Computed values

r²SCAN on r²SCAN+rVV10 geometries run on isolated slab with 6 metal-atom layers built from bulk P42/nmc HfO2 in the (101) orientation, indexed on a 3.6 × 3.6 × 5.2 Å cell, bare, doped with 1 Si for Hf per 45 Å² cell, dopants in the outermost cation layer (remark: not checked against measurements; the doped film is only metastable) finished: dissolution energy of SiO2 (α-cristobalite) with formation of monoclinic HfO2 = 0.666 eV per Si, vacuum-level offset of the doped film minus that of the undoped film (dopant-side face relative to the opposite face) = 0.14 eV